DFT results

Cu₂O(100) model of the Cu native oxide, with 5.6 bridging OH sites per nm², reaction Ru(EtCp)2 → C14H17Ru* + H* (by C-H scission, and then H2O leaves to the gas; Ru(EtCp)2 = bis(ethylcyclopentadienyl)ruthenium) at a full inhibitor layer of acetylacetone (enol) (bound by Hacac + OH* → C5H7O2* + H2O; 2.8 per nm²), less one molecule per cell,, lateral cell area: 1.43 nm² / r2SCAN+rVV10 / Bader charge of the reacting Cu atom at the transition state 0.57 e / Bader charge of the reacting O atom at the transition state -1.19 e / Bader charge of the reacting C atom at the transition state -0.42 e / Bader charge of the reacting H atom at the transition state 0.41 e
bare Cu(111), reaction HfCl4 → HfCl3* + Cl* at a full inhibitor layer of hexafluoroacetylacetone (enol) (bound by Hhfac → C5HO2F6* + ½ H2; 2.7 per nm²), 1.48 nm² cell / r2SCAN+rVV10 (remark: the inhibitors move aside, over an unknown barrier) / Bader charge of the reacting Cu atom at the transition state 0.14 e / Bader charge of the reacting Hf atom at the transition state 2.54 e / Bader charge of the reacting Cl atom at the transition state -0.62 e